DFT results

Formula & Case & Method & Remark & Potential energy (relative to the slab at rest and the projectile far away) [eV] \\
\hline
pristine W(100) & one impact of a neutral 25 eV He atom, 0 K slab, normal-incidence trajectory whose line lies 1.45 Å from one W at the top and 1.35 Å from another W 1.5 Å under the top, taken at the projectile's force maximum & r²SCAN & not checked against measurements; one trajectory, not a mean & 19.35 \\